Computed values

tetragonal Dy₆Fe₇Ga₈Al₈ in I4/mmm
functional: PBE
unit-cell edge length a: 8.856 angstrom
unit-cell edge length c: 12.46 angstrom

monoclinic WZr₂SnSe₈ in Pm, at 4 GPa
functional: rev-vdW-DF2
unit-cell edge length a: 6.563 angstrom
unit cell dimension b: 3.601 angstrom
unit-cell edge length c: 11.81 angstrom
density ρ: 6.772 g/cm3
mean NN distance: 2.610 angstrom
average nearest-neighbor distance at the 3-coordinate Se site: 2.655 angstrom

CsSnBrI2 perovskite in P4/mmm, +0.75% biaxial strain in the (001) plane
functional: r2SCAN
unit-cell edge length a: 6.310 angstrom
unit-cell edge length c: 5.807 angstrom
density ρ: 4.203 g/cm3
mean NN distance: 3.281 angstrom
smallest first-neighbour distance of iodine: 3.155 angstrom
maximum first-shell I–neighbour separation r_max: 3.155 angstrom

trigonal TiMoN₂ in P3m1, -2% biaxial strain in the (0001) plane
functional: PBE
unit-cell edge length a: 2.818 angstrom
unit-cell edge length c: 11.23 angstrom
density ρ: 7.388 g/cm3
mean NN distance: 2.128 angstrom
smallest first-neighbour distance of titanium: 2.108 angstrom
maximum first-shell Ti–neighbour separation r_max: 2.166 angstrom

rhombohedral ordered EuSe₀.₅Te₀.₅ in R3̄m, +1.6% biaxial strain in the (0001) plane
functional: PBE
unit-cell edge length a: 4.522 angstrom
unit-cell edge length c: 21.63 angstrom
density ρ: 6.641 g/cm3
mean NN distance: 3.139 angstrom
smallest first-neighbour distance of tellurium: 3.244 angstrom
maximum first-shell Te–neighbour separation r_max: 3.244 angstrom

4H-ZnS
functional: PBEsol
unit-cell edge length a: 3.788 angstrom
unit-cell edge length c: 12.40 angstrom
density ρ: 4.199 g/cm3
mean NN distance: 2.321 angstrom
expt.: a = 3.814, c = 12.46 Å (4H); ZnS (wurtzite, P63mc): density 4 g/cm³ (293 to 298 K)

orthorhombic W₂MoSi₆ in C222, +1% biaxial strain in the (001) plane
functional: PBEsol
unit-cell edge length a: 4.625 angstrom
unit cell dimension b: 8.020 angstrom
unit-cell edge length c: 6.556 angstrom
density ρ: 8.633 g/cm3
mean NN distance: 2.553 angstrom
smallest first-neighbour distance of tungsten: 2.569 angstrom

VSeTe, sheet
functional: PBE
unit-cell edge length a: 3.470 angstrom
unit cell dimension b: 6.002 angstrom
mean NN distance: 2.574 angstrom
geometric thickness (center to center of the outermost atoms): 3.534 angstrom
smallest first-neighbour distance of vanadium: 2.504 angstrom
maximum first-shell V–neighbour separation r_max: 2.718 angstrom